Simulation summary

| formula | space group | case | functional | remark | result |
|---|---|---|---|---|---|
| ordered W₀.₅Mo₀.₅Te₂ | - | 2D slab, +0.8% in-plane biaxial strain | PET-OMat-S (machine-learned potential) | without LO-TO splitting | top zone-centre optical mode 279 cm⁻¹ |
| Nb₂W₂MoS₁₀ | - | 2D slab | DFT (PBEsol) | - | workfunction 5.87 eV |
| GeSi2N4 | Pm | +3% shear strain between [010] and [100] | HSE06@PBE | - | calculated energy band gap 5.01 eV |
| CuInAg | I4mm | - | PET-OMAD-S (machine-learned potential) | doubtful: it includes the strain energy of another functional's geometry | ΔHf 0.04 eV/atom |
| cubic EuPdCdZn | F4̄3m, #216 | - | MACE-MPA-0 (machine-learned potential) | - | ΔHf -0.37 eV/atom |
| hexagonal MoSTe | P6₃mc, #186 | - | vdW-DF | - | modulus of rigidity (Hill average) 21.67 GPa; Hill-averaged Young's modulus 53.78 GPa; elastic stiffness constant C11 137.0 GPa; elastic stiffness constant C12 37.98 GPa; elastic stiffness constant C13 6.54 GPa |
| trigonal ordered In₀.₅Ga₀.₅Sb | P3m1, #156 | - | MACE-MPA-0 (machine-learned potential) | - | lowest optical phonon frequency at Γ (imaginary shown as negative) 32.58 cm⁻¹ |
| cubic Rb₂PdAgF₆ | Fm3̄m, #225 | lattice parameters set to K₂PdAgF₆ values | r2SCAN+SOC | - | calculated energy band gap 0.00 eV |
| orthorhombic CdZnSn₄O₁₀ | Amm2, #38 | lattice parameters set to MgZnSn₄O₁₀ values | PBEsol+U | doubtful | directionally averaged hole effective mass (harmonic mean) 1.178 mₑ |
| orthorhombic NbW₂Mo₂ | Fmmm, #69 | - | PET-MAD-S 1.6 (machine-learned potential) | - | modulus of rigidity (Hill average) 94.25 GPa; Hill-averaged Young's modulus 241.8 GPa; polycrystalline Poisson's ratio ν (Hill average) 0.283; polycrystalline longitudinal elastic wave velocity vl 4.839 km s⁻¹; isotropic aggregate VS 2.663 km s⁻¹; Debye temperature from elastic constants 348.5 K |
| SnSSe | - | 2D slab | DFT-LDA | doubtful: it includes the strain energy of another functional's geometry | ΔHf -0.09 eV/atom |
| monoclinic CoTiNi₂Ge₄ | Pm, #6 | under biaxial strain of +3% in the (100) plane, other dimensions fixed | DFT (r2SCAN) | - | calculated energy band gap 0.00 eV |
| hexagonal mercurous iodide | P6₃mc, #186 | - | rSCAN | doubtful | near-Fermi-level density of states (DOS, window half-width ≈ 0.2 eV) 0.410 states/eV per atom; mean carrier speed at the Fermi energy 3.407 10⁵ m/s |
| hexagonal Lu₂MoN₂O₂ | P6̄m2, #187 | - | DFT (PBEsol) | - | near-Fermi-level density of states (DOS, window half-width ≈ 0.2 eV) 0.304 states/eV per atom; maximum atom-resolved spin moment 0.577 μ_B |
| tetragonal Ge₂Si | I4̄m2, #119 | +1% isotropic strain within the (110) plane | PBE0@PBE | - | calculated direct gap Eg,dir 1.647 eV |
| monoclinic TaNbMo₂S₈ | Pm, #6 | -1.2% [010] uniaxial strain | GFN1-xTB (tight binding) | - | V/N 16.4 Å^3/atom |
| hcp iridium | - | -3% isotropic strain within the (0001) plane | TPSS | without LO-TO splitting | top zone-centre optical mode 193 cm⁻¹ |
| Ga₃As₂N | - | 2D slab | DFT (r2SCAN) | - | directionally averaged hole effective mass (harmonic mean) 0.604 mₑ |
| orthorhombic lanthanum aluminate | Imma, #74 | -1% isotropic strain within the (001) plane | DFT (PBEsol) | - | longest center-to-vertex distance in the La coordination polyhedron 2.938 Å; out-of-plane strain normal to (001) 0.569 % |
| tetragonal GeGa₂Te₄ | I4̄m2, #119 | - | DFT (PBEsol) | - | calculated density 6.458 g/cm3; mean nearest-neighbour (NN) spacing 2.783 Å; cell parameter a 5.750 Å; cell length c 11.24 Å; average Ga-site bond length (6 nearest neighbors) 2.841 Å |
| tetragonal yttrium niobate | P4̄m2, #115 | at 4 GPa | DFT-LDA | doubtful | average electron effective mass 0.54 mₑ |
| CdZn5S6 | Cm | +2.4% biaxial strain in the (100) plane | PET-OMat-S (machine-learned potential) | - | total energy per atom referenced to zero strain 8.542 meV atom⁻¹; average in-plane stress (tensile positive) 2.649 GPa |
| tetragonal Sr₂ZrTiO₆ | I4/m, #87 | - | hybrid DFT (HSE06) | - | calculated energy band gap 4.11 eV |
| CdSnS2 | R3m | -0.75% uniaxial strain along [1-100] | PBE+D3(BJ) | - | cell parameter a 4.044 Å; cell length c 22.60 Å; calculated density 4.571 g/cm3; mean nearest-neighbour (NN) spacing 2.542 Å; shortest bond length from Cd to its first coordination sphere 2.450 Å; longest center-to-vertex distance in the Cd coordination polyhedron 2.451 Å |